Calculated properties

wurtzite GaN (P63mc), Be on Ga's site next to Mn on Ga's site, charge +1, spin 1, about Cs symmetry, nucleus: Mn with 4 N at 1.72 to 1.84 Å, part of the defect and with the most spin | r²SCAN on HSE06 geometries (remark: not checked against measurements) | e²Qq/h (⁵⁵Mn): -13.9 MHz
anatase titania (I4_1/amd), Mn-on-Ti substitution, charge +1, spin 2, about Cs symmetry, nucleus: Mn with 6 O at 1.84 to 1.94 Å, part of the defect and with the most spin | PBEsol on HSE06 geometries (remark: not checked against measurements; a lower, rearranged state exists; a state with opposed spins is lower; the ground state is unsure; not a gapped ground state in this method) | e²Qq/h (⁵⁵Mn): 2.69 MHz